formula, symmetry, system, method, remark, result
Mn₂B, "Cmcm, orthorhombic", -, r2SCAN meta-GGA, -, "maximum local magnetic moment 3.09 μB; magnetization 0.00 T; magnitude of the spin polarisation P at the Fermi energy 0.00 %; lowest energy among non-FM spin configurations, referenced to FM -193 meV per magnetic atom"
LiMnMoO₄F, "P1̄, triclinic", -, r2SCAN meta-GGA, -, theoretical E_g 2.0 eV
In₂IrO₅, "Cc, monoclinic", -, r2SCAN meta-GGA, the magnetic order is undecided, magnetic moment per atom 0.0 μB per atom
Cu₃CdMnSbO₆, "C2, monoclinic", -, r2SCAN+U, -, magnetic moment per atom 0.0 μB per atom
TiAuP, Pm, no spin, r2SCAN+rVV10, -, heat of formation -0.8 eV atom⁻¹
GaIrWO6, P42nm, -, r2SCANh, -, theoretical E_g 1.7 eV
SbS₂, "C2/m, monoclinic", -, r2SCAN+rVV10, -, shear modulus 17 GPa; E 42 GPa
LiScGeS₄, "Cmcm, orthorhombic", -, HSE06 hybrid DFT, -, theoretical E_g 0.8 eV
Ca2Cu2O5, C2/c, -, r2SCAN meta-GGA, -, volume 13 Å^3/atom
Na₈MgIn₆TiS₁₆, "R3̄m, rhombohedral", start: r²SCAN, derived from DFT (r2SCAN), -, starting DFT (r2SCAN) gap for G0W0 0.47 eV
CoMn2S3, Pmmn, -, r2SCAN+rVV10, -, theoretical density 4.14 g/cm^3; E_compound − E_competing phases 158 meV/atom; cohesive energy (E_coh) 4.27 eV atom⁻¹; density of states at the Fermi level 0.33 per eV per atom
Mn₅ZnN₂, "Cmmm, orthorhombic", -, r2SCAN meta-GGA, -, magnetic moment per atom 0.0 μB per atom
FeVO₃, "R3c, rhombohedral", -, r2SCAN+U, -, volume 10 Å^3/atom
FeScTaO₅, "Pbca, orthorhombic", -, r2SCAN+U, -, magnetic moment per atom 0.0 μB per atom
BiCr₂O₅, "P2₁2₁2₁, orthorhombic", -, r2SCAN meta-GGA, -, "stabilization energy of the most stable spin configuration found, collinear or not, relative to the trial's own configuration 0.5 meV per magnetic atom; noncollinear stabilization energy with the crystal structure held fixed 0.0 meV per magnetic atom; ∠(S_i, S_j) for the closest spins that are neither parallel nor antiparallel 32 °; stabilisation energy of non-collinear magnetic order with respect to the lowest-energy collinear order 0.5 meV per magnetic atom; energy lowering from the most stable planar or collinear to a non-coplanar spin structure 0.0 meV per magnetic atom; stabilization energy of the lowest collinear or noncollinear state relative to the ferromagnet 8 meV per magnetic atom"
Cu₂MgSnS₄, "Pm, monoclinic", -, r2SCAN+rVV10, -, volume 18 Å^3/atom